Simulation summary

| Compound | System | Method | Remark | Stable charge state in the p-type limit (EF at the top of the 4H-SiC valence band) [e] | Equilibrium charge state at EF = EC in 4H-SiC [e] |
|---|---|---|---|---|---|
| C on Si's site with added H near the interface of SiO2 on the polar faces of 4H-SiC | 0.8 Å into the 4H-SiC from interface 1, the Si face, (0001), of 4H-SiC against SiO2 | TASK | one site in one model; shallow levels aren't counted; the passivant doesn't stay bonded at the defect | 1 | -1 |